First-principles data

amorphous Ga-Zn-O with Ga:Zn = 5:1, Zn atom (bonded to 4 O at 1.97 to 2.09 Å), defect-free, melt-quenched sample 8 / r2SCAN with semicore states (remark: such values missed their lab check; a learned potential made the glass) / quadrupole coupling C_Q of ⁶⁷Zn 25.1 MHz
amorphous Ga-Zn-O with Ga:Zn = 1:5, Zn atom (bonded to 4 O; 3.10 Å from the defect) at an O vacancy with one H 2.8 Å away (charge -1; as H on metal; the missing O was bonded to 1 Ga and 2 Zn; the metals nearest to the vacant site are Zn at 1.5 Å, Ga at 1.6 Å, Zn at 1.9 Å, Zn at 3.2 Å and Zn at 3.5 Å) / LAK on r2SCAN geometries (remark: such values missed their lab check; a learned potential made the glass; metals trap two of the electrons, and in HSE06 such forms are almost never as stable as charge +1) / quadrupole coupling C_Q of ⁶⁷Zn -17.9 MHz
amorphous In-Zn oxide (In:Zn = 1:5), Zn atom (bonded to 4 O; 3.31 Å from the defect) at an O vacancy holding one H (charge -1; as H on metal; the missing O was bonded to 1 In and 3 Zn; nearest metals Zn at 1.7 Å, Zn at 1.9 Å, In at 2.1 Å, Zn at 2.6 Å and Zn at 2.9 Å) / r²SCAN (remark: such values missed their lab check; a learned potential made the glass; it may ionize in a larger cell; metals trap two of the electrons, and in HSE06 such forms are almost never as stable as charge +1) / quadrupole coupling C_Q of ⁶⁷Zn -13.8 MHz / field-gradient asymmetry η 0.13
amorphous In-Ga-Zn-O (In:Ga:Zn = 3:2:1), Zn atom (bonded to 5 O; 3.13 Å from the defect) at interstitial H (charge -1; as H on metal; nearest metals In at 1.8 Å, Zn at 2.1 Å, Ga at 2.7 Å, Zn at 3.1 Å and Ga at 3.5 Å) / LAK on r2SCAN geometries (remark: such values missed their lab check; a learned potential made the glass; usually not the lowest form at this charge) / quadrupole coupling C_Q of ⁶⁷Zn 16.5 MHz
amorphous Ga-Zn-O with Ga:Zn = 2:1, Zn atom (bonded to 4 O; 3.85 Å from the defect) at an O vacancy holding one H (charge +1; as H on metal; the missing O was bonded to 3 Ga; nearest metals Ga at 1.8 Å, Ga at 1.9 Å, Ga at 2.8 Å, Ga at 3.5 Å and Ga at 3.7 Å) / LAK on r2SCAN geometries (remark: such values missed their lab check; a learned potential made the glass; includes a lasting rearrangement of the glass) / quadrupole coupling C_Q of ⁶⁷Zn 12.6 MHz
amorphous In-Ga-Zn-O (In:Ga:Zn = 10:1:1), Zn atom (bonded to 4 O; 3.94 Å from the defect) at interstitial H (charge -1; as a hydroxyl; nearest metals In at 2.4 Å, In at 2.7 Å, In at 2.8 Å, Ga at 2.9 Å and In at 3.4 Å) / HSE06 on r2SCAN geometries (remark: such values missed their lab check; a learned potential made the glass; the structure isn't a minimum in HSE06; it may ionize in a larger cell; metals trap two of the electrons, and in HSE06 such forms are almost never as stable as charge +1; includes a lasting rearrangement of the glass) / quadrupole coupling C_Q of ⁶⁷Zn 28.8 MHz
amorphous In-Zn-O with In:Zn = 1:2, Zn atom (bonded to 4 O at 1.92 to 2.02 Å), defect-free, melt-quenched sample 6 / LAK on r2SCAN geometries (remark: such values missed their lab check; a learned potential made the glass) / quadrupole coupling C_Q of ⁶⁷Zn -15.8 MHz
low-density non-crystalline InGaZnO4 (mass density 5.24 g/cm³), Zn atom (bonded to 4 O; 3.02 Å from the defect) at an O vacancy holding two H (charge 0; as two H on metals; the missing O was bonded to 1 In, 1 Ga and 1 Zn; nearest metals Ga at 1.7 Å, Zn at 2.0 Å, In at 2.6 Å, Zn at 3.0 Å and In at 3.6 Å) / LAK on r2SCAN geometries (remark: such values missed their lab check; a learned potential made the glass; includes a lasting rearrangement of the glass) / quadrupole coupling C_Q of ⁶⁷Zn 27.2 MHz
amorphous In-Ga-Zn-O (In:Ga:Zn = 1:3:6), Zn atom (bonded to 4 O; 3.61 Å from the defect) at an O vacancy holding one H (charge -1; as H on metal; the missing O was bonded to 1 Ga and 3 Zn; nearest metals Ga at 1.8 Å, Zn at 2.0 Å, Zn at 2.0 Å, Zn at 2.6 Å and In at 3.3 Å) / r²SCAN (remark: such values missed their lab check; a learned potential made the glass; it may ionize in a larger cell; metals trap two of the electrons, and in HSE06 such forms are almost never as stable as charge +1) / quadrupole coupling C_Q of ⁶⁷Zn 22.3 MHz / field-gradient asymmetry η 0.23
amorphous Ga-Zn oxide (Ga:Zn = 1:2), Zn atom (bonded to 4 O; 3.26 Å from the defect) at interstitial H (charge -1; as H on metal; nearest metals Zn at 1.6 Å, Zn at 1.7 Å, Zn at 2.3 Å, Zn at 2.5 Å and Ga at 2.9 Å) / LAK on r2SCAN geometries (remark: such values missed their lab check; a learned potential made the glass; usually not the lowest form at this charge) / quadrupole coupling C_Q of ⁶⁷Zn 19.7 MHz
amorphous In-Zn-O with In:Zn = 1:3, Zn atom (bonded to 4 O; 3.94 Å from the defect) at an O vacancy holding one H (charge -1; as H on metal; the missing O was bonded to 2 In and 2 Zn; nearest metals Zn at 1.9 Å, In at 1.9 Å, Zn at 2.1 Å, In at 2.4 Å and Zn at 2.7 Å) / LAK on r2SCAN geometries (remark: such values missed their lab check; a learned potential made the glass; it may ionize in a larger cell; metals trap two of the electrons, and in HSE06 such forms are almost never as stable as charge +1) / quadrupole coupling C_Q of ⁶⁷Zn -12.2 MHz
amorphous In-Ga-Zn-O (In:Ga:Zn = 2:1:3), Zn atom (bonded to 4 O; 3.62 Å from the defect) at interstitial H (charge +1; as a hydroxyl; nearest metals Zn at 2.6 Å, Ga at 2.8 Å, In at 2.8 Å, In at 2.8 Å and Ga at 2.9 Å) / HSE06 on r2SCAN geometries (remark: such values missed their lab check; a learned potential made the glass; includes a lasting rearrangement of the glass) / quadrupole coupling C_Q of ⁶⁷Zn -29.9 MHz
amorphous In-Ga-Zn oxide (In:Ga:Zn = 1:1:4), Zn atom (bonded to 4 O at 1.91 to 2.08 Å), defect-free, quenched sample 6 / r2SCAN with semicore states (remark: such values missed their lab check; a learned potential made the glass) / quadrupole coupling C_Q of ⁶⁷Zn 23.1 MHz
amorphous Ga-Zn-O with Ga:Zn = 1:1, Zn atom (bonded to 4 O; 1.84 Å from the defect) at an O vacancy (charge +2; the missing O was bonded to 4 Zn; nearest metals Zn at 1.8 Å, Zn at 2.1 Å, Zn at 2.4 Å, Zn at 2.5 Å and Ga at 3.0 Å) / HSE06 on r2SCAN geometries (remark: such values missed their lab check; a learned potential made the glass) / quadrupole coupling C_Q of ⁶⁷Zn 24.5 MHz
amorphous In-Zn-O with In:Zn = 2:1, Zn atom (bonded to 4 O at 1.86 to 2.11 Å), defect-free, melt-quenched sample 6 / r2SCAN with semicore states (remark: such values missed their lab check; a learned potential made the glass) / quadrupole coupling C_Q of ⁶⁷Zn -36.4 MHz
amorphous In-Zn-O with In:Zn = 1:1, Zn atom (neighbours O at 1.98, 1.99 and 2.08 Å; H at 1.62 Å; nearest metal Zn at 2.73 Å; 1.62 Å from the defect) at an O vacancy holding two H (charge 0; as two H on metals; the missing O was bonded to 2 In and 2 Zn; nearest metals Zn at 2.0 Å, In at 2.1 Å, Zn at 2.5 Å, In at 2.7 Å and In at 3.4 Å) / r²SCAN (remark: such values missed their lab check; a learned potential made the glass; the structure isn't a minimum in HSE06) / quadrupole coupling C_Q of ⁶⁷Zn -18.5 MHz / field-gradient asymmetry η 0.69